Computed values

| Compound | Space group | Functional | ⟨d⟩ from the Pt site to its 13 NNs [Å] |
|---|---|---|---|
| Ru6PtNiSi4 | Pm | DFT (PBE) | 2.726 |